Simulation summary

| Formula | Space group | System | Functional | Theoretical band-gap energy [eV] |
|---|---|---|---|---|
| orthorhombic Sr5Sn2As6 | Pbam | start: r²SCAN | GW (G0W0@r2SCAN) | 0.87 |
| orthorhombic MnV2O5 | Cmcm | - | r2SCAN+U | 2.03 |
| monoclinic Ce3Rh2Ge7 | C2/m | - | r²SCAN | 0.00 |
| trigonal ZrTi2O6 | P-31m | - | HSE | 4.29 |
| Cd3TeSe2 | Fdd2 | - | DD-r2SCANH with spin-orbit coupling | 1.57 |
| rhombohedral Li24RuNb7O32 | R3m | - | HSE | 3.20 |
| orthorhombic Sn16O31Te | Fmm2 | ISPIN = 1 | r2SCANh | 0.63 |
| monoclinic Na2Mn2C12O12·2H2O | P2_1/c | - | r²SCAN | 2.24 |
| tetragonal ordered Hg0.5Cd0.5S | P-4m2 | - | r2SCAN+rVV10 | 0.60 |
| monoclinic palladium(II) sulfite | P2_1/m | - | r2SCAN+rVV10 | 1.06 |
| monoclinic ZnTeO4 | P2/c | - | HSE | 2.77 |
| monoclinic K2AuI | P2_1/m | - | HSE | 1.46 |
| tetragonal Sr4CaAu2O8 | I4/mmm | - | HSE | 2.82 |
| tetragonal CaNi2Si2 | I4/mmm | - | HSE | 0.00 |
| trigonal dititanium nitride | P-31m | - | r²SCAN | 0.00 |
| trigonal CdZrBr6 | P-31c | - | HSE | 3.62 |